We ran HSE06 on As on Si's site next to B on Si's site in α-quartz SiO2 in P3221 (charge -1, spin 1/2, about C1 symmetry, nucleus: O with 1 Si at 1.61 Å and 1 As at 1.76 Å, 1.76 Å from the atom with the most spin) (remark: this charge is never the stable one) and found that its ¹⁷O isotropic hyperfine coupling constant is -20.3 MHz, its axial component of the ¹⁷O hyperfine tensor, (A∥ − A_iso)/2 is -5.00 MHz, its ¹⁷O quadrupole coupling constant is -7.76 MHz, its EFG asymmetry (Vxx − Vyy)/Vzz is 0.35, its site spin magnetisation (Voronoi-cell integration) is 0.026 electrons and its Ns↑ − Ns↓ in the atom's PAW sphere is 0.002 electrons.

When the reaction O-Hf(NMe2)3* + H2O → O-Hf(NMe2)2(OH)* + HNMe2 (co-reactant's ligand exchange; following O-H* + Hf(NMe2)4 → O-Hf(NMe2)3* + HNMe2; the grafted Hf is bonded to two O and one OH of the surface) on hydroxylated monoclinic HfO2(001), with 7.6 bridging OH per nm² (1.06 nm² cell) is calculated with ωB97M-V//r2SCAN+rVV10 (remark: not checked against measurements), the precursor-state adsorption energy before reaction (negative = bound) is -1.03 eV, the energy change on going from the separated reactants to the separated products is -0.31 eV, the reaction energy at the most stable site found, from separated reactants to separated products is -0.93 eV, the reaction energy ΔE, separated reactants → adsorbed products (before desorption) is -1.20 eV and the product desorption energy is 0.90 eV.

When an O atom (bonded to 3 In at 2.00 to 2.09 Å) in reduced-density amorphous InGaZnO4 (ρ = 4.75 g cm⁻³) (defect-free, melt-quenched sample 5) is calculated with r2SCAN with semicore states (remark: such values missed their lab check; a learned potential made the glass), the oxygen-17 quadrupolar coupling C_Q is 5.05 MHz.

We ran r2SCAN ΔSCF on r2SCAN+rVV10 geometries on an O atom (bonded to Mo, and to 2 Ru of the surface) of intact adsorbed MoO2Cl2 on Ru(0001) surface with a 1/4 ML p(2×2) oxygen adlayer in hcp hollow sites (surface concentration Γ = 0.99 nm⁻²) (remark: not checked against measurements; at best metastable, as a reacted form is lower) and found that its O 1s binding energy shift relative to O bonded to Mo in gas-phase MoO2Cl2 (work function of the adsorbate-free surface added) is -3.38 eV, its O 1s XPS shift due to initial-state effects, relative to Mo-bound O in MoO2Cl2 vapor, after adding the work function of the surface without adsorbate is -0.32 eV and its final-state relaxation contribution to the O 1s chemical shift from oxygen bonded to molybdenum in the free MoO2Cl2 molecule, vacuum-referenced by adding the adsorbate-free surface's work function is -3.06 eV.

When Cl at the Σ13 (510)[001] symmetric tilt grain boundary in bcc Mo (substituting on the most compressed Mo site, one solute atom per 0.76 nm²) is calculated with r2SCAN (remark: this method missed its lab check), the impurity segregation energy with respect to the substitutional position in bulk Mo (negative = attractive) is -0.96 eV.

When GaEt3 adsorbed on hydroxylated wurtzite ZnO(10-10), with 3.0 terminal OH, 3.0 bridging OH and 3.0 H2O per nm² (undissociated, 0.75 molecules/nm²) is calculated with r2SCAN+rVV10, the shortest adsorbate–surface Ga–O distance is 2.06 Å and the largest change in Ga-C bond length on adsorption is 0.041 Å.

When the gas-phase dissociative electron attachment e⁻ + PbI3 → PbI2⁻ + I is calculated with PBE0-D3(BJ)//ωB97X-D3(BJ) (remark: not checked against measurements), the reaction threshold energy from thermochemistry at 0 K is -1.22 eV.

We ran HSE06-D3(BJ)//r2SCAN+rVV10 on the etch step (*Si)GeBr3 + HF(g) + H2O(g) → *SiH + GeBr3F(g) + H2O(g) (HF breaking the last Ge-Si back bond, with H2O as the proton's relay) on (111)-oriented silicon in which every top surface atom carries one H atom (cell area 1.15 nm²) (remark: not checked against measurements) and found that its co-adsorption energy of the two reactant molecules (negative if bound) is -0.79 eV, its ΣE(isolated products) − ΣE(isolated reactants) is 0.72 eV, its energy of the adsorbed products relative to the separated reactants is 0.05 eV and its total desorption energy of the two gaseous products is 0.66 eV.